DFT results

AlCu4GaS6 (space group Cm) / r2SCAN+SOC (remark: doubtful: it includes the strain energy of another functional's geometry) / enthalpy of mixing ΔH_mix from the Imm2 end members Cu2AlS3 and Cu2GaS3: 0.547 meV/atom